Relaxed structures from a DFT study of the reaction C5H10F3OSi* + H* → C5H11F3OSi at a full inhibitor layer of (dimethylamino)dimethyl(3,3,3-trifluoropropyl)silane (bound by SiMe2(C2H4CF3)(NMe2) + H* → SiC5H10F3* + C2H7N; 1.7 per nm²) on amorphous HfO2 with 6.7 OH per nm²

They can include metastable forms and reference structures, such as a clean host or a free molecule. Learned potentials proposed many of the starting structures, and made any amorphous part.

A slab (C10F6H32Hf28O63Si2), relaxed in r2SCAN+rVV10 with the first 49 atoms held:
141
Lattice="11.0452 0 0 -0.3012 10.8186 0 0 0 32.5" pbc="T T F"
H 3.936 6.808 6
O 4.147 7.473 6.655
H 0.503 1.544 7.021
H 2.618 3.776 7.005
O 1.034 0.885 7.479
O 1.971 3.436 7.627
H 6.892 8.544 7.691
O 1.544 9.102 7.869
O 9.528 8.735 8.066
Hf 3.057 7.979 8.209
H 4.377 10.627 8.22
O 2.018 6.307 8.3
O 4.565 9.685 8.312
O 6.901 8.257 8.61
Hf -0.088 9.996 8.559
O 10.165 4.413 8.75
Hf 2.333 1.742 8.914
O 4.261 1.958 8.916
Hf 1.026 4.792 8.981
H 6.879 6.044 8.958
O 9.872 0.572 9.287
O 6.962 5.309 9.578
O 7.571 2.533 9.751
Hf 8.725 8.243 9.782
O 1.72 0.124 9.932
Hf 5.617 9.168 10.042
O 1.548 3.061 10.13
Hf 8.717 4.309 10.109
O 3.958 7.954 10.117
Hf 5.618 2.347 10.356
O 9.403 6.454 10.389
O 10.53 9.066 10.431
O 5.564 0.263 10.567
Hf 8.797 1.012 10.78
O 7.66 9.826 10.836
O 0.983 5.385 10.872
O 5.046 4.194 10.951
O 6.887 7.56 10.973
O 9.74 2.813 11.216
Hf 6.206 5.764 11.69
O 1.466 8.172 11.661
Hf 0.733 10.249 11.7
Hf -0.152 6.857 11.828
Hf 0.517 3.438 11.92
O 7.726 4.499 11.956
O 4.279 2.079 12.061
O 6.846 1.814 12.203
Hf 3.387 7.977 12.179
O 5.192 9.052 12.168
O 9.955 0.164 12.262
O 0.984 1.476 12.339
O 4.173 6.113 12.329
O 2.79 10.175 12.545
Hf 5.155 0.299 12.636
O 10.294 5.039 12.595
Hf 7.385 8.708 12.747
Hf 4.028 4.001 12.773
O 9.407 8.095 12.795
O 2.088 3.89 13.162
O 6.733 6.895 13.461
O 6.683 10.458 13.516
Hf 7.479 3.121 13.607
O 5.779 4.255 13.605
O 0.449 9.9 13.73
O 0.393 6.869 13.913
Hf 10.782 1.061 13.985
O -0.065 3.146 14.203
O 3.031 8.119 14.241
O 8.856 1.724 14.264
O 4.394 0.159 14.522
Hf 10.225 5.132 14.579
O 8.272 4.694 14.794
Hf 10.152 8.587 14.758
O 7.951 8.764 14.841
Hf 2.234 10.085 14.771
H 5.796 4.878 14.904
O 3.233 5.22 15.012
O 1.564 1.214 15.086
O 6.55 1.864 15.077
Hf 7.914 0.139 15.172
O 3.889 2.862 15.249
Hf 1.863 3.316 15.153
Hf 1.938 6.792 15.348
Hf 7.428 6.694 15.356
O 9.637 10.521 15.39
O 9.463 6.814 15.597
O 0.773 5.05 15.79
O 5.885 5.318 15.83
O 1.011 8.616 15.845
Hf 4.913 1.325 16.063
O 6.181 10.683 16.676
Hf 4.196 4.69 16.794
O 3.103 10.716 16.81
F 9.927 3.303 16.941
O 6.647 7.643 16.939
H 6.112 9.759 16.98
O 2.364 3.597 17.237
O 2.94 6.453 17.178
H 7.501 4.291 17.361
H -0.031 10.693 17.398
O 5.059 2.832 17.539
H 6.076 7.124 17.52
F 8.362 1.932 17.558
H 1.677 4.168 17.602
F 9.691 8.486 17.782
C 9.055 3.033 17.947
H 3.069 6.916 18.009
C 8.139 4.185 18.245
H 4.433 8.417 18.195
H 1.166 8.573 18.172
H 5.581 2.887 18.341
H 8.758 5.084 18.321
C -0.024 10.34 18.432
Si 2.857 10.339 18.408
F 8.645 10.281 18.394
O 5.03 5.449 18.481
C 9.758 9.55 18.622
C 1.215 9.503 18.741
H 2.686 1.894 19.03
F 9.806 2.661 19
C 4.206 9.165 18.959
H 0.206 0.397 19.083
H 5.142 9.694 19.16
H 7.445 7.237 19.411
C 3.231 1.057 19.472
H 6.916 2.949 19.543
C 7.319 3.972 19.519
H 4.258 1.385 19.647
Si 5.961 5.275 19.808
H 1.223 9.238 19.805
H 3.928 8.642 19.879
F 9.64 9.051 19.871
C 6.835 6.863 20.238
H 7.982 4.011 20.39
H 2.794 0.834 20.451
H 6.125 7.653 20.492
H 4.392 3.753 20.977
H 7.492 6.719 21.1
C 4.917 4.678 21.234
H 4.159 5.421 21.495
H 5.515 4.487 22.128

A slab (C5F3H21Hf28O62Si), relaxed in r2SCAN+rVV10 with the first 49 atoms held:
120
Lattice="11.0452 0 0 -0.3012 10.8186 0 0 0 32.5" pbc="T T F"
H 3.936 6.808 6
O 4.147 7.473 6.655
H 0.503 1.544 7.021
H 2.618 3.776 7.005
O 1.034 0.885 7.479
O 1.971 3.436 7.627
H 6.892 8.544 7.691
O 1.544 9.102 7.869
O 9.528 8.735 8.066
Hf 3.057 7.979 8.209
H 4.377 10.627 8.22
O 2.018 6.307 8.3
O 4.565 9.685 8.312
O 6.901 8.257 8.61
Hf -0.088 9.996 8.559
O 10.165 4.413 8.75
Hf 2.333 1.742 8.914
O 4.261 1.958 8.916
Hf 1.026 4.792 8.981
H 6.879 6.044 8.958
O 9.872 0.572 9.287
O 6.962 5.309 9.578
O 7.571 2.533 9.751
Hf 8.725 8.243 9.782
O 1.72 0.124 9.932
Hf 5.617 9.168 10.042
O 1.548 3.061 10.13
Hf 8.717 4.309 10.109
O 3.958 7.954 10.117
Hf 5.618 2.347 10.356
O 9.403 6.454 10.389
O 10.53 9.066 10.431
O 5.564 0.263 10.567
Hf 8.797 1.012 10.78
O 7.66 9.826 10.836
O 0.983 5.385 10.872
O 5.046 4.194 10.951
O 6.887 7.56 10.973
O 9.74 2.813 11.216
Hf 6.206 5.764 11.69
O 1.466 8.172 11.661
Hf 0.733 10.249 11.7
Hf -0.152 6.857 11.828
Hf 0.517 3.438 11.92
O 7.726 4.499 11.956
O 4.279 2.079 12.061
O 6.846 1.814 12.203
Hf 3.387 7.977 12.179
O 5.192 9.052 12.168
O 9.938 0.136 12.258
O 0.961 1.456 12.326
O 4.189 6.12 12.315
Hf 5.15 0.306 12.637
O 10.304 5.039 12.598
O 2.803 10.168 12.556
Hf 7.384 8.72 12.743
Hf 4.032 4.013 12.803
O 9.405 8.086 12.786
O 2.09 3.773 13.121
O 6.752 6.897 13.47
O 6.671 10.461 13.535
Hf 7.492 3.133 13.609
O 5.792 4.256 13.659
O 0.471 9.889 13.724
O 0.39 6.878 13.924
Hf 10.75 1.039 13.955
O 10.94 3.141 14.199
O 8.841 1.711 14.262
O 3.05 8.118 14.262
O 4.399 0.198 14.533
Hf 10.245 5.176 14.583
O 3.24 5.181 14.748
Hf 10.181 8.574 14.732
O 8.298 4.716 14.787
O 7.973 8.773 14.826
Hf 2.259 10.064 14.766
H 5.94 4.865 14.987
O 1.525 1.196 15.068
O 6.566 1.883 15.129
Hf 1.805 3.236 15.091
Hf 7.911 0.138 15.19
O 3.864 2.842 15.172
O 9.645 10.503 15.343
Hf 2.011 6.793 15.449
Hf 7.434 6.759 15.365
O 9.468 6.847 15.651
O 0.803 5.025 15.784
O 5.95 5.356 15.901
O 1.032 8.599 15.865
Hf 4.914 1.341 16.094
Hf 4.108 4.681 16.469
O 6.149 10.681 16.678
O 6.483 7.824 16.803
O 3.062 10.759 16.788
H 6.073 9.728 16.907
H 0.362 0.591 16.993
O 3.166 6.306 17.04
O 2.401 3.52 17.146
H 5.724 7.437 17.251
O 5.154 3.011 17.476
F 9.049 1.195 17.557
H 1.761 4.099 17.58
H 6.061 3.173 17.755
F 9.061 9.917 18.045
C 0.235 0.527 18.073
H 0.519 9.277 18.182
C 9.813 0.332 18.33
H 3.319 8.053 18.403
Si 2.66 10.459 18.381
H 0.495 1.502 18.495
C 0.808 10.227 18.637
H 4.64 9.11 18.93
C 3.558 8.947 18.981
H 3.09 2.042 19.091
C 3.505 1.091 19.427
H 4.593 1.2 19.458
F 9.463 0.587 19.602
H 0.657 10.131 19.719
H 3.312 8.749 20.028
H 3.175 0.914 20.455
